{"compound": "As2Te2Se", "space_group": "R-3m", "method": "HSE06+SOC", "thermoelectric power of the undoped crystal at 300 K with density-of-states scattering [μV/K]": -995}
{"compound": "Hf2Ru3Sb2", "space_group": "R3m", "method": "HSE06+SOC", "thermoelectric power of the undoped crystal at 600 K with density-of-states scattering [μV/K]": 862, "thermoelectric power of the undoped crystal at 900 K with density-of-states scattering [μV/K]": 573}